First-principles data

Crystal & Case & Method & Remark & Reaction energy before product desorption, relative to the separated reactants [eV] \\
\hline
Si$_{0.5}$Ge$_{0.5}$(100)-(2×1):Cl (1 Cl per dimer atom) & reaction SiCl4 → SiCl3* + Cl* (opening one of the surface's Si-Ge bonds), 1.22 nm² of surface per supercell & rev-vdW-DF2//r2SCAN+rVV10 & not checked against measurements; one random arrangement of the alloy & 1.27 \\
Mo(110) (clean surface) & reaction Mo(CO)6 → Mo(CO)5* + CO* at a full inhibitor layer of iodoethane (bound by EtI → C2H5* + I*; 2.6 per nm²), less one molecule per cell,, 1.54 nm² of surface per supercell & optB88-vdW//r2SCAN+rVV10 & not checked against measurements; other bonds change too; the inhibitors move aside, over an unknown barrier & -3.27 \\